Computed values

We ran scalar-relativistic r2SCAN on an isolated neutral Zr–Bi atom pair (unrestricted formalism, lowest electronic state obtained) and found that its ⟨S²⟩ value at R = 0.8 Å is 0.75, its ⟨S²⟩ value at R = 0.9 Å is 0.75, its ⟨S²⟩ value at R = 1 Å is 0.75, its ⟨S²⟩ value at R = 1.1 Å is 0.75, its ⟨S²⟩ value at R = 1.2 Å is 1.15 and its ⟨S²⟩ value at R = 1.3 Å is 3.76.

When an isolated pair of neutral Zr and Mo atoms (lowest electronic state found, spin-unrestricted) is calculated with scalar-relativistic r2SCAN, the ⟨S²⟩ value at R = 0.3 Å is 0.00, the ⟨S²⟩ value at R = 0.35 Å is 2.01, the ⟨S²⟩ value at R = 0.4 Å is 1.00, the ⟨S²⟩ value at R = 0.45 Å is 0.67, the ⟨S²⟩ value at R = 0.5 Å is 0.64 and the ⟨S²⟩ value at R = 0.6 Å is 0.00.

We ran scalar-relativistic r2SCAN on an isolated neutral C–Ba atom pair (unrestricted formalism, lowest electronic state obtained) and found that its ⟨S²⟩ value at R = 0.15 Å is 2.00, its ⟨S²⟩ value at R = 0.2 Å is 2.00, its ⟨S²⟩ value at R = 0.25 Å is 2.00, its ⟨S²⟩ value at R = 0.3 Å is 0.00, its ⟨S²⟩ value at R = 0.35 Å is 0.00 and its ⟨S²⟩ value at R = 0.4 Å is 0.00.

We ran scalar-relativistic r2SCAN on a system of two uncharged Kr atoms in free space (unrestricted formalism, lowest electronic state obtained) and found that its ⟨S²⟩ value at R = 2.2 Å is 0.00, its ⟨S²⟩ value at R = 2.4 Å is 0.00, its ⟨S²⟩ value at R = 2.6 Å is 0.00, its ⟨S²⟩ value at R = 2.8 Å is 0.00, its ⟨S²⟩ value at R = 3 Å is 0.00 and its ⟨S²⟩ value at R = 3.25 Å is 0.00.

When a system of two uncharged Nb atoms in free space (unrestricted formalism, lowest electronic state obtained) is calculated with scalar-relativistic r2SCAN, the ⟨S²⟩ value at R = 0.7 Å is 0.00, the ⟨S²⟩ value at R = 0.8 Å is 0.00, the ⟨S²⟩ value at R = 0.9 Å is 0.00, the ⟨S²⟩ value at R = 1 Å is 0.00, the ⟨S²⟩ value at R = 1.1 Å is 0.00 and the ⟨S²⟩ value at R = 1.2 Å is 0.00.

When an isolated pair of neutral Y and W atoms (lowest electronic state found, spin-unrestricted) is calculated with scalar-relativistic r2SCAN, the ⟨S²⟩ value at R = 0.35 Å is 3.78, the ⟨S²⟩ value at R = 0.4 Å is 0.76, the ⟨S²⟩ value at R = 0.45 Å is 0.75, the ⟨S²⟩ value at R = 0.5 Å is 0.76, the ⟨S²⟩ value at R = 0.6 Å is 0.76 and the ⟨S²⟩ value at R = 0.7 Å is 0.75.

We ran scalar-relativistic r2SCAN on an isolated pair of neutral H and Xe atoms (lowest electronic state found, spin-unrestricted) and found that its ⟨S²⟩ value at R = 2 Å is 0.75, its ⟨S²⟩ value at R = 2.2 Å is 0.75, its ⟨S²⟩ value at R = 2.4 Å is 0.75, its ⟨S²⟩ value at R = 2.6 Å is 0.75 and its ⟨S²⟩ value at R = 2.8 Å is 0.75.

We ran scalar-relativistic r2SCAN on an isolated neutral C–Tc atom pair (unrestricted formalism, lowest electronic state obtained) and found that its ⟨S²⟩ value at R = 0.15 Å is 0.75, its ⟨S²⟩ value at R = 0.2 Å is 0.75, its ⟨S²⟩ value at R = 0.25 Å is 0.75, its ⟨S²⟩ value at R = 0.3 Å is 0.75, its ⟨S²⟩ value at R = 0.35 Å is 0.75 and its ⟨S²⟩ value at R = 0.4 Å is 0.75.

We ran scalar-relativistic r2SCAN on an isolated neutral Al–Ti atom pair (unrestricted formalism, lowest electronic state obtained) and found that its ⟨S²⟩ value at R = 1 Å is 8.86, its ⟨S²⟩ value at R = 1.1 Å is 1.02, its ⟨S²⟩ value at R = 1.2 Å is 0.82, its ⟨S²⟩ value at R = 1.3 Å is 0.80, its ⟨S²⟩ value at R = 1.4 Å is 0.80 and its ⟨S²⟩ value at R = 1.5 Å is 0.77.

We ran scalar-relativistic r2SCAN on an isolated neutral Ca–Rb atom pair (unrestricted formalism, lowest electronic state obtained) and found that its ⟨S²⟩ value at R = 2 Å is 0.80, its ⟨S²⟩ value at R = 2.2 Å is 0.86, its ⟨S²⟩ value at R = 2.4 Å is 0.89, its ⟨S²⟩ value at R = 2.6 Å is 0.91, its ⟨S²⟩ value at R = 2.8 Å is 0.92 and its ⟨S²⟩ value at R = 3 Å is 0.93.

When an isolated neutral Ga–Hf atom pair (unrestricted formalism, lowest electronic state obtained) is calculated with scalar-relativistic r2SCAN, the ⟨S²⟩ value at R = 1.4 Å is 0.78, the ⟨S²⟩ value at R = 1.5 Å is 0.78, the ⟨S²⟩ value at R = 1.6 Å is 0.79, the ⟨S²⟩ value at R = 1.8 Å is 0.81, the ⟨S²⟩ value at R = 2 Å is 1.25 and the ⟨S²⟩ value at R = 2.2 Å is 1.11.

When an isolated neutral Fe–Rb atom pair (unrestricted formalism, lowest electronic state obtained) is calculated with scalar-relativistic r2SCAN, the ⟨S²⟩ value at R = 1.2 Å is 0.75, the ⟨S²⟩ value at R = 1.3 Å is 0.76, the ⟨S²⟩ value at R = 1.4 Å is 0.76, the ⟨S²⟩ value at R = 1.5 Å is 0.77, the ⟨S²⟩ value at R = 1.6 Å is 0.82 and the ⟨S²⟩ value at R = 1.8 Å is 3.84.

We ran scalar-relativistic r2SCAN on an isolated pair of neutral V and Cd atoms (lowest electronic state found, spin-unrestricted) and found that its ⟨S²⟩ value at R = 1.2 Å is 3.77, its ⟨S²⟩ value at R = 1.3 Å is 8.76, its ⟨S²⟩ value at R = 1.4 Å is 8.76, its ⟨S²⟩ value at R = 1.5 Å is 8.76, its ⟨S²⟩ value at R = 1.6 Å is 8.76 and its ⟨S²⟩ value at R = 1.8 Å is 8.76.

When an isolated neutral B–Al atom pair (unrestricted formalism, lowest electronic state obtained) is calculated with scalar-relativistic r2SCAN, the ⟨S²⟩ value at R = 1.3 Å is 2.37, the ⟨S²⟩ value at R = 1.4 Å is 2.46, the ⟨S²⟩ value at R = 1.5 Å is 2.49, the ⟨S²⟩ value at R = 1.6 Å is 2.49 and the ⟨S²⟩ value at R = 1.8 Å is 2.44.

When an isolated neutral Ar–Pb atom pair (unrestricted formalism, lowest electronic state obtained) is calculated with scalar-relativistic r2SCAN, the ⟨S²⟩ value at R = 1.3 Å is 2.01, the ⟨S²⟩ value at R = 1.4 Å is 2.01, the ⟨S²⟩ value at R = 1.5 Å is 2.01, the ⟨S²⟩ value at R = 1.6 Å is 2.01, the ⟨S²⟩ value at R = 1.8 Å is 2.01 and the ⟨S²⟩ value at R = 2 Å is 2.01.

We ran scalar-relativistic r2SCAN on an isolated neutral C–Pb atom pair (unrestricted formalism, lowest electronic state obtained) and found that its ⟨S²⟩ value at R = 0.2 Å is 0.00, its ⟨S²⟩ value at R = 0.25 Å is 0.00, its ⟨S²⟩ value at R = 0.3 Å is 0.00, its ⟨S²⟩ value at R = 0.35 Å is 0.00, its ⟨S²⟩ value at R = 0.4 Å is 0.00 and its ⟨S²⟩ value at R = 0.45 Å is 0.00.

When an isolated neutral P–Se atom pair (unrestricted formalism, lowest electronic state obtained) is calculated with scalar-relativistic r2SCAN, the ⟨S²⟩ value at R = 0.2 Å is 0.75, the ⟨S²⟩ value at R = 0.25 Å is 8.75, the ⟨S²⟩ value at R = 0.3 Å is 0.75, the ⟨S²⟩ value at R = 0.35 Å is 3.76, the ⟨S²⟩ value at R = 0.4 Å is 3.76 and the ⟨S²⟩ value at R = 0.45 Å is 3.76.

When an isolated pair of neutral He and Ta atoms (lowest electronic state found, spin-unrestricted) is calculated with scalar-relativistic r2SCAN, the ⟨S²⟩ value at R = 0.35 Å is 8.76, the ⟨S²⟩ value at R = 0.4 Å is 8.75, the ⟨S²⟩ value at R = 0.45 Å is 3.77, the ⟨S²⟩ value at R = 0.5 Å is 3.77, the ⟨S²⟩ value at R = 0.6 Å is 3.77 and the ⟨S²⟩ value at R = 0.7 Å is 3.77.

We ran scalar-relativistic r2SCAN on an isolated neutral Co–Cd atom pair (unrestricted formalism, lowest electronic state obtained) and found that its ⟨S²⟩ value at R = 0.7 Å is 0.77, its ⟨S²⟩ value at R = 0.8 Å is 0.78, its ⟨S²⟩ value at R = 0.9 Å is 1.17, its ⟨S²⟩ value at R = 1 Å is 1.93, its ⟨S²⟩ value at R = 1.1 Å is 3.77 and its ⟨S²⟩ value at R = 1.2 Å is 0.98.

When an isolated neutral Br–Os atom pair (unrestricted formalism, lowest electronic state obtained) is calculated with scalar-relativistic r2SCAN, the ⟨S²⟩ value at R = 1.4 Å is 0.76, the ⟨S²⟩ value at R = 1.5 Å is 3.77, the ⟨S²⟩ value at R = 1.6 Å is 3.78, the ⟨S²⟩ value at R = 1.8 Å is 3.78, the ⟨S²⟩ value at R = 2 Å is 3.79 and the ⟨S²⟩ value at R = 2.2 Å is 3.80.

When an isolated neutral N–Co atom pair (unrestricted formalism, lowest electronic state obtained) is calculated with scalar-relativistic r2SCAN, the ⟨S²⟩ value at R = 0.4 Å is 2.06, the ⟨S²⟩ value at R = 0.45 Å is 2.41, the ⟨S²⟩ value at R = 0.5 Å is 2.00, the ⟨S²⟩ value at R = 0.6 Å is 2.00, the ⟨S²⟩ value at R = 0.7 Å is 2.00 and the ⟨S²⟩ value at R = 0.8 Å is 2.00.

When an isolated neutral Pd–W atom pair (unrestricted formalism, lowest electronic state obtained) is calculated with scalar-relativistic r2SCAN, the ⟨S²⟩ value at R = 0.4 Å is 6.01, the ⟨S²⟩ value at R = 0.45 Å is 6.01, the ⟨S²⟩ value at R = 0.5 Å is 6.01, the ⟨S²⟩ value at R = 0.6 Å is 12, the ⟨S²⟩ value at R = 0.7 Å is 12 and the ⟨S²⟩ value at R = 0.8 Å is 6.18.

When an isolated neutral Mg–Tc atom pair (unrestricted formalism, lowest electronic state obtained) is calculated with scalar-relativistic r2SCAN, the ⟨S²⟩ value at R = 0.2 Å is 0.78, the ⟨S²⟩ value at R = 0.25 Å is 0.75, the ⟨S²⟩ value at R = 0.3 Å is 0.75, the ⟨S²⟩ value at R = 0.35 Å is 0.76, the ⟨S²⟩ value at R = 0.4 Å is 0.76 and the ⟨S²⟩ value at R = 0.45 Å is 0.75.

When an isolated pair of neutral Ag and La atoms (lowest electronic state found, spin-unrestricted) is calculated with scalar-relativistic r2SCAN, the ⟨S²⟩ value at R = 1.4 Å is 2.03, the ⟨S²⟩ value at R = 1.5 Å is 2.03, the ⟨S²⟩ value at R = 1.6 Å is 2.03, the ⟨S²⟩ value at R = 1.8 Å is 2.03, the ⟨S²⟩ value at R = 2 Å is 2.03 and the ⟨S²⟩ value at R = 2.2 Å is 2.02.

We ran scalar-relativistic r2SCAN on an isolated neutral Na–Zn atom pair (unrestricted formalism, lowest electronic state obtained) and found that its ⟨S²⟩ value at R = 0.45 Å is 0.75, its ⟨S²⟩ value at R = 0.5 Å is 3.75, its ⟨S²⟩ value at R = 0.6 Å is 3.75, its ⟨S²⟩ value at R = 0.7 Å is 3.76, its ⟨S²⟩ value at R = 0.8 Å is 3.75 and its ⟨S²⟩ value at R = 0.9 Å is 0.79.

When an isolated pair of neutral Ag and Cd atoms (lowest electronic state found, spin-unrestricted) is calculated with scalar-relativistic r2SCAN, the ⟨S²⟩ value at R = 0.35 Å is 8.78, the ⟨S²⟩ value at R = 0.4 Å is 3.76, the ⟨S²⟩ value at R = 0.45 Å is 3.76, the ⟨S²⟩ value at R = 0.5 Å is 15.76, the ⟨S²⟩ value at R = 0.6 Å is 0.76 and the ⟨S²⟩ value at R = 0.7 Å is 0.76.

When an isolated pair of neutral Se and Rh atoms (lowest electronic state found, spin-unrestricted) is calculated with scalar-relativistic r2SCAN, the ⟨S²⟩ value at R = 1.3 Å is 3.76, the ⟨S²⟩ value at R = 1.4 Å is 3.76, the ⟨S²⟩ value at R = 1.5 Å is 0.76, the ⟨S²⟩ value at R = 1.6 Å is 0.76, the ⟨S²⟩ value at R = 1.8 Å is 3.75 and the ⟨S²⟩ value at R = 2 Å is 3.76.

When an isolated pair of neutral Cr and Y atoms (lowest electronic state found, spin-unrestricted) is calculated with scalar-relativistic r2SCAN, the ⟨S²⟩ value at R = 0.6 Å is 0.75, the ⟨S²⟩ value at R = 0.7 Å is 0.75, the ⟨S²⟩ value at R = 0.8 Å is 0.76, the ⟨S²⟩ value at R = 0.9 Å is 0.76, the ⟨S²⟩ value at R = 1 Å is 0.75 and the ⟨S²⟩ value at R = 1.1 Å is 0.75.

We ran scalar-relativistic r2SCAN on an isolated pair of neutral Al and Tc atoms (lowest electronic state found, spin-unrestricted) and found that its ⟨S²⟩ value at R = 1.1 Å is 0.00, its ⟨S²⟩ value at R = 1.2 Å is 2.01, its ⟨S²⟩ value at R = 1.3 Å is 2.01, its ⟨S²⟩ value at R = 1.4 Å is 2.01, its ⟨S²⟩ value at R = 1.5 Å is 6.03 and its ⟨S²⟩ value at R = 1.6 Å is 6.04.

When an isolated neutral O–Co atom pair (unrestricted formalism, lowest electronic state obtained) is calculated with scalar-relativistic r2SCAN, the ⟨S²⟩ value at R = 0.125 Å is 0.77, the ⟨S²⟩ value at R = 0.15 Å is 0.80, the ⟨S²⟩ value at R = 0.2 Å is 0.78, the ⟨S²⟩ value at R = 0.25 Å is 0.78, the ⟨S²⟩ value at R = 0.3 Å is 0.78 and the ⟨S²⟩ value at R = 0.35 Å is 0.78.

When an isolated pair of neutral He and Cr atoms (lowest electronic state found, spin-unrestricted) is calculated with scalar-relativistic r2SCAN, the ⟨S²⟩ value at R = 2 Å is 12, the ⟨S²⟩ value at R = 2.2 Å is 12, the ⟨S²⟩ value at R = 2.4 Å is 12, the ⟨S²⟩ value at R = 2.6 Å is 12 and the ⟨S²⟩ value at R = 2.8 Å is 12.

We ran scalar-relativistic r2SCAN on an isolated neutral He–V atom pair (unrestricted formalism, lowest electronic state obtained) and found that its ⟨S²⟩ value at R = 1.2 Å is 8.75, its ⟨S²⟩ value at R = 1.3 Å is 8.75, its ⟨S²⟩ value at R = 1.4 Å is 8.75, its ⟨S²⟩ value at R = 1.5 Å is 8.75, its ⟨S²⟩ value at R = 1.6 Å is 8.75 and its ⟨S²⟩ value at R = 1.8 Å is 8.75.